compound, space group, method, remark, result
V3MnRe2Co3Pt3, P-1, DFT-PBEsol, doubtful: it relaxed to a cell whose proportions differ from the given one's by over 8%, "E_mix (ref. VMnCoPt and VReCoPt, both Pmmm) 8.220 meV per atom; polycrystalline Poisson's ratio ν (Hill average) 0.255; longitudinal sound speed in the polycrystalline material 5.729 km s⁻¹; polycrystalline shear wave velocity 3.287 km s⁻¹; elastic Debye temperature θ_D 465.6 K"
V3Mn2ReCo3Pt3, P-1, vdW-DF2, doubtful: it includes the strain energy of another functional's geometry, "E_mix (ref. VMnCoPt and VReCoPt, both Pmmm) -9.161 meV per atom"